{"compound": "orthorhombic Ag3CuPd2Sn2", "space_group": "Amm2, No. 38", "method": "r2SCAN meta-GGA", "remark": "doubtful: it includes the strain energy of another functional's geometry", "ΔEf [eV atom⁻¹]": -0.11}
{"compound": "trigonal Rb4GaVF12", "space_group": "P-3m1, No. 164", "method": "r2SCAN+D3(BJ)", "ΔEf [eV atom⁻¹]": -3.08}
{"compound": "trigonal RbAu3PI", "space_group": "P3m1, No. 156", "method": "DFT (PBEsol)", "ΔEf [eV atom⁻¹]": -0.27}
{"compound": "rhombohedral AlBSb2", "space_group": "R3m, No. 160", "method": "DFT (PBE)", "ΔEf [eV atom⁻¹]": 0.28}
{"compound": "trigonal Sc2GaAlN4", "space_group": "P3m1, No. 156", "method": "MACE-MPA-0 (machine-learned potential)", "ΔEf [eV atom⁻¹]": -1.28}
{"compound": "tetragonal Sc2V2IrCu", "space_group": "P4/mmm, No. 123", "method": "r2SCAN+rVV10", "remark": "doubtful: it includes the strain energy of another functional's geometry", "ΔEf [eV atom⁻¹]": -0.17}
{"compound": "trigonal CsTlSnF6", "space_group": "P3m1, No. 156", "method": "AM05", "ΔEf [eV atom⁻¹]": -2.49}
{"compound": "trigonal Cd2ZnSe3", "space_group": "P3m1, No. 156", "method": "DFT (PBEsol)", "ΔEf [eV atom⁻¹]": -0.57}
{"compound": "CaCoCrO4", "space_group": "Pnma", "method": "PBE+U", "ΔEf [eV atom⁻¹]": -2.29}
{"compound": "CrMoN2", "space_group": "P63/mmc", "method": "PET-OMat-S (machine-learned potential)", "ΔEf [eV atom⁻¹]": -0.50}
{"compound": "trigonal ordered Cd0.5Zn0.5O", "space_group": "P3m1, No. 156", "method": "MACE-MPA-0 (machine-learned potential)", "ΔEf [eV atom⁻¹]": -1.31}
{"compound": "monoclinic HfTaNb2N4", "space_group": "P2/m, No. 10", "method": "PET-OMAD-S (machine-learned potential)", "ΔEf [eV atom⁻¹]": -1.36}
{"compound": "orthorhombic Zr3BiN", "space_group": "Cmcm, No. 63", "method": "PET-OMat-S (machine-learned potential)", "ΔEf [eV atom⁻¹]": -0.91}
{"compound": "cubic BaBiO3", "space_group": "Pm-3m, No. 221", "method": "MACE-MPA-0 (machine-learned potential)", "ΔEf [eV atom⁻¹]": -1.96}
{"compound": "orthorhombic Pb2CuO3", "space_group": "Immm, No. 71", "method": "MACE-MPA-0 (machine-learned potential)", "ΔEf [eV atom⁻¹]": -0.94}
{"compound": "trigonal MgCdZn2O4", "space_group": "P3m1, No. 156", "method": "DFT (PBEsol)", "remark": "doubtful: it includes the strain energy of another functional's geometry", "ΔEf [eV atom⁻¹]": -1.64}
{"compound": "monoclinic Cu2Ge2Se3Te", "space_group": "Pm, No. 6", "method": "rev-vdW-DF2", "ΔEf [eV atom⁻¹]": -0.11}
{"compound": "rhombohedral AgAsO3", "space_group": "R3m, No. 160", "method": "DFT (PBEsol)", "remark": "doubtful", "ΔEf [eV atom⁻¹]": -0.45}
{"compound": "ZrSi", "space_group": "Cmcm", "method": "PET-OMat-S (machine-learned potential)", "ΔEf [eV atom⁻¹]": -0.50, "lab value": "ZrSi (phase not stated): formation enthalpy = -35.3 kcal/mol (298 K)"}
{"compound": "In5AlP4As2", "space_group": "Cm", "method": "DFT (PBEsol)", "ΔEf [eV atom⁻¹]": -0.24}
{"compound": "TiSe2", "system": "2D form", "method": "PET-OMat-S (machine-learned potential)", "ΔEf [eV atom⁻¹]": -1.11}
{"compound": "monoclinic Pb5SnS4Se2", "space_group": "C2/m, No. 12", "method": "DFT (PBE)", "ΔEf [eV atom⁻¹]": -0.52}
{"compound": "AgCrF3", "space_group": "I4/mcm", "system": "spins ferromagnetic", "method": "DFT (PBEsol)", "ΔEf [eV atom⁻¹]": -1.65}
{"compound": "monoclinic SnHfSiO6", "space_group": "P2, No. 3", "method": "DFT (PBE)", "remark": "doubtful: it includes the strain energy of another functional's geometry", "ΔEf [eV atom⁻¹]": -2.45}
{"compound": "tetragonal BaSrAsCl", "space_group": "P4/mmm, No. 123", "method": "PET-OMat-S (machine-learned potential)", "ΔEf [eV atom⁻¹]": -1.69}
{"compound": "Pb3BiSb5Te12", "system": "sheet", "method": "r2SCAN+rVV10", "remark": "doubtful: it includes the strain energy of another functional's geometry", "ΔEf [eV atom⁻¹]": -0.20}
{"compound": "orthorhombic CsO3Cl", "space_group": "Pnma, No. 62", "method": "MACE-MPA-0 (machine-learned potential)", "ΔEf [eV atom⁻¹]": -0.94, "lab value": "CsO3Cl (R3m): formation enthalpy = -395.8 kJ/mol (single crystal, 298 K)"}
{"compound": "tetragonal CeCo2Ga2", "space_group": "I4/mmm, No. 139", "method": "DFT-LDA", "remark": "doubtful: it includes the strain energy of another functional's geometry", "ΔEf [eV atom⁻¹]": -0.38}
{"compound": "tetragonal Pb2CoHgO4", "space_group": "P4/mmm, No. 123", "method": "r2SCAN meta-GGA", "remark": "doubtful: it includes the strain energy of another functional's geometry", "ΔEf [eV atom⁻¹]": -0.88}
{"compound": "tetragonal Ba2TiNbO6", "space_group": "P4/mmm, No. 123", "method": "DFT-LDA", "remark": "doubtful: it includes the strain energy of another functional's geometry", "ΔEf [eV atom⁻¹]": -3.39}
{"compound": "tetragonal In3Na5O4", "space_group": "I4/mmm, No. 139", "method": "PBE+D3(BJ)", "remark": "doubtful: it includes the strain energy of another functional's geometry", "ΔEf [eV atom⁻¹]": -0.96}
{"compound": "hexagonal TiSnO4", "space_group": "P63mc, No. 186", "method": "MACE-MPA-0+D3(BJ) (machine-learned potential)", "ΔEf [eV atom⁻¹]": -2.24}